Calculated properties

| compound | space group | case | experiment | theory | computed smallest direct gap [eV] |
|---|---|---|---|---|---|
| stibnite Sb2S3 | Pnma | on the r2SCAN+rVV10 structure | smallest direct gap = 1.72 eV (single crystal, optical absorption) | G₀W₀@r²SCAN | 2.05 |